Task: estimate the DFT (r2SCAN) result for a Ga atom (bonded to 4 O; 3.22 Å from the defect) at interstitial H (charge +1; as a hydroxyl; nearest metals Zn at 2.5 Å, Zn at 2.5 Å, In at 2.6 Å, In at 2.8 Å and In at 3.1 Å) in InGaZnO4 with an amorphous structure (remark: not checked against measurements; a learned potential made the glass; includes a lasting rearrangement of the glass; without the cell's charged background, about 0.2 eV higher per unit of positive charge; with the core hole its sign may differ).
Answer: Ga 1s BE shift (initial state only) vs. mean Ga BE of the defect-free film -0.29 eV and Ga 1s BE shift (initial state only, same atom, defective minus pristine) 0.15 eV